- β-Si3N4 (P63/m), Vac_N-Ge_Si, charge -2, spin 1/2, on the N site with 3 Si at a mean 1.74 Å, about Cs symmetry, nucleus: N with 2 Si at 1.66 to 1.67 Å and 1 Ge at 2.15 Å, 2.15 Å from the atom with the most spin, mean of 2 alike: r²SCAN on HSE06 geometries quadrupole coupling eQVzz/h of ¹⁴N -1.66 MHz, net spin on the atom (in its Voronoi cell) 0.094 electrons